Within RPBE + dilute-defect thermodynamics, Al3Ni (Pnma) (Ni-rich by 0.2 at.%) (remark: the same calculation in r2SCAN missed its lab check on diffusion in compounds) is found to have an effective activation energy at 300 °C of diffusion by the Al vacancy, formation plus migration (along b) of 1.62 eV, an effective activation energy at 300 °C of diffusion by the Ni vacancy, formation plus migration (along b) of 3.76 eV, an effective activation energy at 300 °C of diffusion by the Al interstitial, formation plus migration (along b) of 2.52 eV and an effective activation energy at 300 °C of diffusion by the Ni interstitial, formation plus migration (along b) of 1.10 eV.

Ru2Al3 (I4/mmm) (Ru-rich by 0.2 at.%) was studied in r2SCAN + dilute-defect thermodynamics (remark: this method missed its lab check on diffusion in compounds; uses lower magnetic states in which it wasn't relaxed), where its effective activation energy at 300 °C of diffusion by the Al vacancy, formation plus migration (in the basal plane) equals 2.51 eV, its effective activation energy at 300 °C of diffusion by the Ru vacancy, formation plus migration (in the basal plane) equals 5.82 eV, its effective activation energy at 300 °C of diffusion by the Al antisite-vacancy pair, formation plus migration (in the basal plane) equals 9.09 eV, its effective activation energy at 300 °C of diffusion by the Ru antisite-vacancy pair, formation plus migration (in the basal plane) equals 2.35 eV, its effective activation energy at 300 °C of diffusion by the divacancy, formation plus migration (in the basal plane) equals 5.81 eV and its effective activation energy at 300 °C of diffusion by the Al interstitial, formation plus migration (in the basal plane) equals 6.04 eV.

Within r2SCAN + dilute-defect thermodynamics, CuAl (C2/m) (0.2 at.% excess Cu, cell with β = 125°) (remark: this method missed its lab check on diffusion in compounds) is found to have an effective activation energy at 300 °C of diffusion by the Al vacancy, formation plus migration (along b) of 1.54 eV, an effective activation energy at 300 °C of diffusion by the Cu vacancy, formation plus migration (along b) of 2.09 eV, an effective activation energy at 300 °C of diffusion by the Al interstitial, formation plus migration (along b) of 2.05 eV and an effective activation energy at 300 °C of diffusion by the Cu interstitial, formation plus migration (along b) of 1.66 eV.

HfAl (Cmcm) (0.2 at.% excess Al) was studied in r2SCAN + dilute-defect thermodynamics (remark: this method missed its lab check on diffusion in compounds), where its effective activation energy at 300 °C of diffusion by the Al vacancy, formation plus migration (along c) equals 3.99 eV, its effective activation energy at 300 °C of diffusion by the Hf vacancy, formation plus migration (along c) equals 4.17 eV, its effective activation energy at 300 °C of diffusion by the Hf antisite-vacancy pair, formation plus migration (along c) equals 6.34 eV, its effective activation energy at 300 °C of diffusion by the Al interstitial, formation plus migration (along c) equals 4.13 eV and its effective activation energy at 300 °C of diffusion by the Hf interstitial, formation plus migration (along c) equals 6.11 eV.

Al5Mo (R-3c) (Mo-rich by 0.2 at.%) was studied in PBEsol + dilute-defect thermodynamics (remark: the same calculation in r2SCAN missed its lab check on diffusion in compounds), where its effective activation energy at 300 °C of diffusion by the Al vacancy, formation plus migration (along c) equals 1.17 eV, its effective activation energy at 300 °C of diffusion by the Al antisite-vacancy pair, formation plus migration (along c) equals 10.35 eV and its effective activation energy at 300 °C of diffusion by the Mo antisite-vacancy pair, formation plus migration (along c) equals 2.65 eV.

Al3Ti (I4/mmm) (Al-rich by 0.2 at.%, D0_22 phase) was studied in RPBE + dilute-defect thermodynamics (remark: the same calculation in r2SCAN missed its lab check on diffusion in compounds), where its effective activation energy at 300 °C of diffusion by the Al vacancy, formation plus migration (along c) equals 3.56 eV, its effective activation energy at 300 °C of diffusion by the Al antisite-vacancy pair, formation plus migration (along c) equals 4.28 eV, its effective activation energy at 300 °C of diffusion by the Ti antisite-vacancy pair, formation plus migration (along c) equals 6.28 eV, its effective activation energy at 300 °C of diffusion by the Al interstitial, formation plus migration (along c) equals 3.27 eV and its effective activation energy at 300 °C of diffusion by the Ti interstitial, formation plus migration (along c) equals 6.07 eV.

Within PBEsol + dilute-defect thermodynamics, Al3Lu (Pm-3m) (Lu-rich by 0.2 at.%) (remark: the same calculation in r2SCAN missed its lab check on diffusion in compounds) is found to have an effective activation energy at 300 °C of diffusion by the Al vacancy, formation plus migration of 1.74 eV, an effective activation energy at 300 °C of diffusion by the Lu antisite-vacancy pair, formation plus migration of 1.80 eV and an effective activation energy at 300 °C of diffusion by the Al interstitial, formation plus migration of 2.72 eV.

Pt2Al3 (P-3m1) (Pt-rich by 0.2 at.%) was studied in PBEsol + dilute-defect thermodynamics (remark: the same calculation in r2SCAN missed its lab check on diffusion in compounds), where its effective activation energy at 300 °C of diffusion by the Al vacancy, formation plus migration (in the basal plane) equals 2.12 eV, its effective activation energy at 300 °C of diffusion by the Pt vacancy, formation plus migration (in the basal plane) equals 5.26 eV, its effective activation energy at 300 °C of diffusion by the Pt antisite-vacancy pair, formation plus migration (in the basal plane) equals 2.51 eV, its effective activation energy at 300 °C of diffusion by the Al interstitial, formation plus migration (in the basal plane) equals 3.05 eV and its effective activation energy at 300 °C of diffusion by the Pt interstitial, formation plus migration (in the basal plane) equals 2.19 eV.

Within PBEsol + dilute-defect thermodynamics, Al3Y (P6_3/mmc) (Y-rich by 0.2 at.%) (remark: the same calculation in r2SCAN missed its lab check on diffusion in compounds) is found to have an effective activation energy at 300 °C of diffusion by the Al vacancy, formation plus migration (along c) of 1.80 eV, an effective activation energy at 300 °C of diffusion by the Al antisite-vacancy pair, formation plus migration (along c) of 10.65 eV, an effective activation energy at 300 °C of diffusion by the Y antisite-vacancy pair, formation plus migration (along c) of 1.41 eV and an effective activation energy at 300 °C of diffusion by the Al interstitial, formation plus migration (along c) of 4.16 eV.

Within RPBE + dilute-defect thermodynamics, Al3Zr (I4/mmm) (Al-rich by 0.2 at.%, D0_23 phase) (remark: the same calculation in r2SCAN missed its lab check on diffusion in compounds) is found to have an effective activation energy at 300 °C of diffusion by the Al vacancy, formation plus migration (along c) of 2.93 eV.

RhAl (Pm-3m) (Rh-rich by 0.2 at.%) was studied in r2SCAN + dilute-defect thermodynamics (remark: this method missed its lab check on diffusion in compounds), where its effective activation energy at 300 °C of diffusion by the Al vacancy, formation plus migration equals 2.20 eV, its effective activation energy at 300 °C of diffusion by the Rh vacancy, formation plus migration equals 5.26 eV, its effective activation energy at 300 °C of diffusion by the Al antisite-vacancy pair, formation plus migration equals 9.91 eV, its effective activation energy at 300 °C of diffusion by the Rh antisite-vacancy pair, formation plus migration equals 3.13 eV, its effective activation energy at 300 °C of diffusion by the divacancy, formation plus migration equals 3.98 eV and its effective activation energy at 300 °C of diffusion by the Rh interstitial, formation plus migration equals 7.02 eV.

ZrAl (Cmcm) (Zr-rich by 0.2 at.%) was studied in PBEsol + dilute-defect thermodynamics (remark: the same calculation in r2SCAN missed its lab check on diffusion in compounds; a lower path may exist), where its effective activation energy at 300 °C of diffusion by the Al vacancy, formation plus migration (along b) equals 6.26 eV, its effective activation energy at 300 °C of diffusion by the Al antisite-vacancy pair, formation plus migration (along b) equals 7.35 eV, its effective activation energy at 300 °C of diffusion by the Zr antisite-vacancy pair, formation plus migration (along b) equals 3.27 eV and its effective activation energy at 300 °C of diffusion by the divacancy, formation plus migration (along b) equals 6.44 eV.

Within r2SCAN + dilute-defect thermodynamics, Ni2Al3 (P-3m1) (0.2 at.% excess Ni) (remark: this method missed its lab check on diffusion in compounds) is found to have an effective activation energy at 300 °C of diffusion by the Al vacancy, formation plus migration (in the basal plane) of 3.36 eV, an effective activation energy at 300 °C of diffusion by the Ni vacancy, formation plus migration (in the basal plane) of 3.97 eV and an effective activation energy at 300 °C of diffusion by the Ni interstitial, formation plus migration (in the basal plane) of 2.67 eV.

Within r2SCAN + dilute-defect thermodynamics, Al2La (Fd-3m) (0.2 at.% excess Al) (remark: this method missed its lab check on diffusion in compounds) is found to have an effective activation energy at 300 °C of diffusion by the Al vacancy, formation plus migration of 2.88 eV, an effective activation energy at 300 °C of diffusion by the La vacancy, formation plus migration of 0.87 eV, an effective activation energy at 300 °C of diffusion by the Al antisite-vacancy pair, formation plus migration of 1.71 eV, an effective activation energy at 300 °C of diffusion by the La antisite-vacancy pair, formation plus migration of 6.70 eV, an effective activation energy at 300 °C of diffusion by the divacancy, formation plus migration of 2.81 eV and an effective activation energy at 300 °C of diffusion by the Al interstitial, formation plus migration of 2.43 eV.

Within PBEsol + dilute-defect thermodynamics, Pd2Al3 (P-3m1) (Pd-rich by 0.2 at.%) (remark: the same calculation in r2SCAN missed its lab check on diffusion in compounds) is found to have an effective activation energy at 300 °C of diffusion by the Al vacancy, formation plus migration (along c) of 2.78 eV and an effective activation energy at 300 °C of diffusion by the Al interstitial, formation plus migration (along c) of 1.23 eV.

Al5W (P6_322) (W-rich by 0.2 at.%) was studied in PBEsol + dilute-defect thermodynamics (remark: the same calculation in r2SCAN missed its lab check on diffusion in compounds), where its effective activation energy at 300 °C of diffusion by the Al vacancy, formation plus migration (along c) equals 1.93 eV, its effective activation energy at 300 °C of diffusion by the Al antisite-vacancy pair, formation plus migration (along c) equals 10.52 eV and its effective activation energy at 300 °C of diffusion by the Al interstitial, formation plus migration (along c) equals 4.86 eV.

Within RPBE + dilute-defect thermodynamics, Al2Lu (Fd-3m) (Al-rich by 0.2 at.%) (remark: the same calculation in r2SCAN missed its lab check on diffusion in compounds) is found to have an effective activation energy at 300 °C of diffusion by the Al vacancy, formation plus migration of 2.64 eV, an effective activation energy at 300 °C of diffusion by the Lu vacancy, formation plus migration of 1.52 eV, an effective activation energy at 300 °C of diffusion by the Al antisite-vacancy pair, formation plus migration of 2.00 eV, an effective activation energy at 300 °C of diffusion by the Lu antisite-vacancy pair, formation plus migration of 5.60 eV, an effective activation energy at 300 °C of diffusion by the divacancy, formation plus migration of 3.16 eV and an effective activation energy at 300 °C of diffusion by the Al interstitial, formation plus migration of 3.39 eV.

Al2Ti (Cmmm) (Al-rich by 0.2 at.%, lattice parameter a smaller than b) was studied in PBEsol + dilute-defect thermodynamics (remark: the same calculation in r2SCAN missed its lab check on diffusion in compounds), where its effective activation energy at 300 °C of diffusion by the Al vacancy, formation plus migration (along a) equals 3.17 eV, its effective activation energy at 300 °C of diffusion by the Ti vacancy, formation plus migration (along a) equals 3.04 eV, its effective activation energy at 300 °C of diffusion by the Al antisite-vacancy pair, formation plus migration (along a) equals 2.83 eV, its effective activation energy at 300 °C of diffusion by the Ti antisite-vacancy pair, formation plus migration (along a) equals 5.47 eV and its effective activation energy at 300 °C of diffusion by the Al interstitial, formation plus migration (along a) equals 3.59 eV.

ScAl (Pm-3m) (Sc-rich by 0.2 at.%) was studied in RPBE + dilute-defect thermodynamics (remark: the same calculation in r2SCAN missed its lab check on diffusion in compounds), where its effective activation energy at 300 °C of diffusion by the Al vacancy, formation plus migration equals 2.20 eV, its effective activation energy at 300 °C of diffusion by the Sc vacancy, formation plus migration equals 2.30 eV, its effective activation energy at 300 °C of diffusion by the Al antisite-vacancy pair, formation plus migration equals 3.84 eV, its effective activation energy at 300 °C of diffusion by the Sc antisite-vacancy pair, formation plus migration equals 1.98 eV, its effective activation energy at 300 °C of diffusion by the divacancy, formation plus migration equals 2.55 eV and its effective activation energy at 300 °C of diffusion by the Al interstitial, formation plus migration equals 4.19 eV.

Al3Ta (I4/mmm) (0.2 at.% excess Al, D022 structure) was studied in RPBE + dilute-defect thermodynamics (remark: the same calculation in r2SCAN missed its lab check on diffusion in compounds), where its effective activation energy at 300 °C of diffusion by the Al vacancy, formation plus migration (along c) equals 2.94 eV, its effective activation energy at 300 °C of diffusion by the Al antisite-vacancy pair, formation plus migration (along c) equals 5.56 eV, its effective activation energy at 300 °C of diffusion by the Ta antisite-vacancy pair, formation plus migration (along c) equals 5.88 eV, its effective activation energy at 300 °C of diffusion by the Al interstitial, formation plus migration (along c) equals 5.13 eV and its effective activation energy at 300 °C of diffusion by the Ta interstitial, formation plus migration (along c) equals 8.27 eV.

IrAl (Pm-3m) (0.2 at.% excess Al) was studied in PBEsol + dilute-defect thermodynamics (remark: the same calculation in r2SCAN missed its lab check on diffusion in compounds; pairs of vacancies form at almost no cost in this crystal), where its effective activation energy at 300 °C of diffusion by the Al vacancy, formation plus migration equals 2.66 eV, its effective activation energy at 300 °C of diffusion by the Ir vacancy, formation plus migration equals 4.55 eV, its effective activation energy at 300 °C of diffusion by the Al antisite-vacancy pair, formation plus migration equals 6.42 eV, its effective activation energy at 300 °C of diffusion by the Ir antisite-vacancy pair, formation plus migration equals 5.07 eV and its effective activation energy at 300 °C of diffusion by the Ir interstitial, formation plus migration equals 8.39 eV.